Computed values

## TiCoSi in #62, +3% uniaxial strain parallel to [010]
WC results
calculated energy gap: 0.00 eV

## WS2 in P63/mmc, +1% biaxial strain in the (0001) plane
GW (G₀W₀@LDA) results
calculated energy gap: 1.23 eV
lab value: unstrained WS2 (2H, P63/mmc): band gap = 1.35 eV (single crystal, 300 K, indirect, optical absorption)

## ordered NaBeAs$_{0.5}$Sb$_{0.5}$ in #187
PBE0@PBE results
calculated energy gap: 1.96 eV

## cubic Pt$_{3}$Al
revPBE results
calculated energy gap: 0.00 eV

## ferroelectric LiTaO$_{3}$ in #161
GW (G₀W₀@PBE) results
calculated energy gap: 5.21 eV
lab value: band gap = 4.7 eV

## HfSnGe$_{2}$O$_{8}$ in #8, at the lattice parameters of HfTiGe$_{2}$O$_{8}$
DFT (r2SCAN) results
calculated energy gap: 3.16 eV

## Cd$_{2}$BiPTe$_{6}$ in #157
DFT (LDA) results
calculated energy gap: 0.00 eV

## NbMoS$_{2}$Se$_{2}$ in #187, (0001) plane strained biaxially by -3%
DFT (LDA) results
calculated energy gap: 0.00 eV

## ordered SnS$_{1.5}$Se$_{0.5}$ in #6, (100) plane strained biaxially by +2%
PBE+D3 results
calculated energy gap: 0.72 eV

## BaSnP2O8 in C2/m
HSE06@PBE results
calculated energy gap: 5.87 eV
lab value: optical gap = 3.65 eV (UV absorption edge, UV-Vis absorption)

## CrMoN$_{2}$ in #164
revPBE results
calculated energy gap: 0.00 eV

## K$_{2}$AuSbCl$_{6}$ in #225
DFT (r2SCAN) results
calculated energy gap: 0.33 eV

## ordered Si$_{0.25}$Ge$_{0.75}$O$_{2}$ in #71, (001) biaxial strain, ε$_{∥}$ = -3%, ε$_{⊥}$ = 0
HSE06@PBE results
calculated energy gap: 4.71 eV

## LuGa$_{2}$AlO$_{6}$ in #146
revPBE results
calculated energy gap: 3.04 eV

## Pd2FeNiO4 in C2/m
DFT (r2SCAN) results
calculated energy gap: 0.00 eV

## Fe2PdPt3Ni2 in Pmmm
DFT (PBE) results
calculated energy gap: 0.00 eV

## WO$_{3}$ in #63, +2.4% uniaxial strain parallel to [001]
DFT (r2SCAN) results
calculated energy gap: 1.36 eV
lab value: unstrained WO3 (monoclinic, P21/c): band gap = 2.8 eV

## VS$_{2}$, 2D slab, uniaxial strain of +0.75% in the sheet plane, transverse to the shortest primitive vector
DFT (PBEsol) results
calculated energy gap: 0.00 eV

## Ru4SnSi3 in R3, on the lattice of Ru4GeSi3
HSE06@PBE results
remark: doubtful: the step to a band edge, which was taken from another method's bands, may not hold here
calculated energy gap: 0.28 eV

## RhIrO4 in Cmmm, +1.6% uniaxial strain along [001]
DFT (r2SCAN) results
calculated energy gap: 0.00 eV

## IrNi5Cu2Al8 in Cmmm, +2% biaxial strain in the (001) plane
DFT (PBE) results
calculated energy gap: 0.00 eV

## Sn3SiSe8 in P-3m1, -0.75% biaxial strain in the (0001) plane
HSE06@PBE results
remark: doubtful: the step to a band edge, which was taken from another method's bands, may not hold here
calculated energy gap: 0.89 eV

## ordered Sc$_{0.75}$In$_{0.25}$N in #166, +2.4% uniaxial strain parallel to [1-100]
DFT (PBE) results
calculated energy gap: 0.67 eV

## ordered Ga$_{0.5}$Al$_{0.5}$BN$_{2}$ in #156, (0001) plane strained biaxially by -4.5%
DFT (PBEsol) results
calculated energy gap: 1.45 eV